Q: What does DFT-r2SCAN give for Ta6Mo5Ga [Immm]?
A: The computed energy band gap is 0.00 eV.

Q: What does DFT-r2SCAN give for orthorhombic SrCuScSeS₂ [Cmcm, #63]?
A: The electron band mass is 0.90 mₑ.

Task: estimate the DFT-r2SCAN result for tetragonal Y₂NiRh [P4/mmm, #123].
Answer: nearest-neighbour bond length d(Y–Ni) 2.94 Å and nearest-neighbour bond length d(Y–Rh) 2.94 Å

Q: What does DFT-r2SCAN give for tetragonal Sr₂MgPd₄As₃ [P4̄m2, #115]?
A: The optical reflectivity R at 450 nm is 32 %, the optical reflectivity R at 550 nm is 51 %, the optical reflectivity R at 633 nm is 53 % and the optical reflectivity R at 650 nm is 53 %.

Task: estimate the DFT-r2SCAN result for cubic Sr₂AgGe [Fm3̄m, #225].
Answer: formation energy -0.45 eV per atom

Task: estimate the r2SCAN shifted to the HSE06 gap result for tetragonal NaSr₂CmTi₄O₁₂ [P4̄2m, #111].
Answer: optical absorption edge at 1 μm⁻¹ (direct transitions only) 3.71 eV, computed onset–gap separation (E_onset − E_gap) 0.31 eV, optical absorption edge at 10 μm⁻¹ (direct transitions only) 4.06 eV, α_dir(589 nm) 0.00 per μm and photovoltaic efficiency limit of a 0.5 μm film from direct optical transitions 0.8 %

Q: What does DFT-r2SCAN give for Pd2PtAg2 [R-3m]?
A: The ρ × λ (worst axis) is 15.1 ×10⁻¹⁶ Ω m² and the transport spin polarization is 13 %.

Task: estimate the r2SCAN+rVV10 result for monoclinic K₂Tl₂S₃ [C2/m, #12].
Answer: splitting of the top two valence bands 1.00 eV

Q: What does DFT-r2SCAN give for orthorhombic RbVO₃ [Pbcm, #57]?
A: The electron band mass is 6.30 mₑ.

Q: What does r2SCAN+U+rVV10 give for RbCoRuCl6 [C2]?
A: The electron band mass is 33.00 mₑ.

Q: What does DFT-r2SCAN give for orthorhombic KY(BH₄)₄ [Cmcm, #63]?
A: The splitting of the top two valence bands is 0.01 eV.

Q: What does r2SCAN+U give for monoclinic Sr₂LaMoO₆ [P2₁/c, #14]?
A: The mean Bader charge on strontium atoms is 1.62 e, the mean Bader charge on lanthanum atoms is 2.09 e, the mean Bader charge on molybdenum atoms is 2.67 e and the mean Bader charge on oxygen atoms is -1.33 e.